Formula; Space group; System; Theory; Remark; Result
barium-doped Hf0.5Zr0.5O2 in the polar Pca2_1 phase, Ba on 6.25% of cation sites with compensating V_O on 3.12% of O sites; -; (111) thin film, -2% epitaxial strain, one Hf15Zr15Ba2O62 SQS supercell, lowest unconstrained path found for ferroelectric switching of 32 f.u.; HSE06 on r2SCAN+rVV10 geometries; -; calculated band gap Eg (at the transition state) 5.51 eV
monoclinic ZrO2; P21/c; W substitutional on Zr (W_Zr), charge state -1, total spin 3/2, approximate point group C1; r2SCAN on HSE06 geometries; -; "net unpaired spin on all oxygen atoms combined 0.63 electrons; net unpaired spin on all tungsten atoms combined 2.16 electrons; net unpaired spin on all zirconium atoms combined 0.21 electrons"
AlRh; Pm-3m; Mg solute, chemical potentials bounded by the elemental phases or spontaneous vacancy formation, competing compounds not considered; optB86b-vdW on r2SCAN geometries; the same calculation in r2SCAN missed its lab check; "activation energy for Al-vacancy-mediated diffusion at equilibrium under Rh-rich conditions, referenced to the most stable site 2.11 eV; activation energy for Al-vacancy-mediated diffusion at equilibrium under Al-rich conditions, referenced to the most stable site 3.84 eV"
gas-phase protolysis Ta((CH3)3CN)(N(CH3)2)3 + CH3OH → Ta((CH3)3CN)(N(CH3)2)2(CH3O) + HN(CH3)2; -; -; r2SCAN-D4//ωB97X-D3(BJ); the same calculation in ωB97M-V missed its lab check on transition metals' reaction enthalpies; ΔH_rxn at 298 K -60.1 kJ mol⁻¹
CuBr bulk phase; F-43m; etch reaction CuBr(s) + HCl(g) → CuCl(g) + HBr(g); ωB97M-V//r2SCAN+rVV10; only r2SCAN+rVV10 has a lab check's verdict; ΔE_overall per atom removed 2.61 eV
second intermediate in Hf–O bond cleavage of Hf(OH)3-OHf(OH)3 (HfO2 cluster model) by H3PO4 in water; -; "no further explicit waters, etchant at 1 mol/L, a path on which the metal first binds the new group; at this point: with the bond whole and a new group other than water on the metal"; B3LYP-D4/C-PCM; -; hafnium–oxygen separation along the bond to the leaving group 1.956 Å
Rh2Si; Pnma; Co2Si-type, b < a < c, uniaxial tension along [010], all other stress components relaxed; DFT (PBEsol); -; "Cauchy stress at 1% tensile strain 2.36 GPa; Cauchy stress at 2.5% tensile strain 5.80 GPa; Cauchy stress at 5% tensile strain 10.9 GPa; Cauchy stress at 7.5% tensile strain 14.9 GPa; Cauchy stress at 10% tensile strain 17.8 GPa"
ZrN; Fm-3m; in shear on (111) along [-1-12], other stresses relaxed; DFT (r2SCAN); -; "minimum eigenvalue of the acoustic tensor at 14% shear strain 79.5 GPa; minimum eigenvalue of the acoustic tensor at 17.5% shear strain 57.6 GPa"
amorphous gallium-zinc oxide (1:2 Ga:Zn); -; O atom (bonded to 1 Ga and 2 Zn at 1.81 to 1.95 Å), quenched sample no. 3, free of defects; DFT (r2SCAN); "such values missed their lab check; a learned potential made the glass"; "¹⁷O NMR quadrupolar coupling parameter C_Q 5.43 MHz; EFG asymmetry parameter η 0.45"
Te-substituted BAs (F-43m, As-site dopant fraction 3.12%, dopant concentration 1.1×10²¹ cm⁻³); -; non-SOC calculation, ordered array of neutral impurities, host at its undoped r2SCAN lattice constants; LAK on r2SCAN geometries; not checked against measurements; free electrons per dopant 1
ferroelectric orthorhombic HfO2; -; O–Ti defect pair (O_i–Ti_Hf), charge +1, spin 1/2, about C1 symmetry, nucleus: Hf with 7 O at 2.03 to 2.25 Å, 4.61 Å from the atom with the most spin; DD-PBE0 on HSE06 geometries; "this charge is never the stable one; the electron may be partly the host's own"; net spin within the atom's Voronoi cell 0.001 electrons
dangling bond of N3≡Ga• type near the SiO2 interface with both polar faces of Al0.25Ga0.75N; -; 0.6 Å into the Al0.25Ga0.75N from interface 1, the metal face, (0001), of Al0.25Ga0.75N against SiO2, total charge 0, reaction: among the atoms of Ga• + H2O, a step that breaks Ga-O and O-H and forms Al-O, Ga-H, Ga-O and Ga-O; LC-ωPBE; "one path at one site in one model; an end point may not be fully relaxed; may include a change elsewhere in the stack; the reactants have a lower arrangement; not checked against measurements"; initial-state energy relative to the isolated neutral dangling bond and gas-phase H2O -1.48 eV
amorphous gallium-zinc oxide (2:1 Ga:Zn); -; "O atom (bonded to 2 Ga and 1 Zn; 2.78 Å from the defect) at an O vacancy holding one H (charge +1; as H on metal; the missing O was bonded to 2 Ga and 2 Zn; nearest metals Ga at 1.7 Å, Ga at 2.2 Å, Zn at 2.5 Å, Zn at 2.5 Å and Zn at 2.9 Å)"; HSE06 on r2SCAN geometries; "such values missed their lab check; a learned potential made the glass"; ¹⁷O NMR quadrupolar coupling parameter C_Q 6.57 MHz
ScAl7N8; Cm; Pb on Al's site, an ordered alloy, on the 2a site with 4 N neighbours at a mean 1.91 Å; hybrid DFT (HSE06); "spin-orbit coupling matters here, and is left out; a charge may not be stable; the host's gap may be too narrow; this method missed its lab check"; "(+/0) CTL above the VBM 3.15 eV; (+/0) CTL below the CBM 2.19 eV; (0/-) CTL above the VBM 3.37 eV; (0/-) CTL below the CBM 1.97 eV; (-/2-) CTL above the VBM 5.16 eV; (-/2-) CTL below the CBM 0.18 eV"
amorphous indium gallium zinc oxide with an atomic ratio of In:Ga:Zn = 2:3:1; -; "O atom (bonded to 3 In; 3.32 Å from the defect) at interstitial H (charge -1; as H on metal; nearest metals In at 1.9 Å, In at 1.9 Å, In at 2.8 Å, Ga at 3.0 Å and Ga at 3.1 Å)"; DFT (r2SCAN); "such values missed their lab check; a learned potential made the glass; usually not the lowest form at this charge; includes a lasting rearrangement of the glass"; "¹⁷O NMR quadrupolar coupling parameter C_Q 5.00 MHz; EFG asymmetry parameter η 0.41"
bare w-ZnO(10-10); -; "C atom (in C2H6Al; bonded to 3 H and Al) of the adsorbed product of the step AlMe3 → AlMe2* + Me*, at a coverage of 0.75/nm²"; r2SCAN ΔSCF on r2SCAN+rVV10 geometries; "its lab check passed, but had no case like this; the product may have lower forms"; C 1s BE (vs. E_vac of the adsorbate-free surface, one-point calibration to experiment) 288.65 eV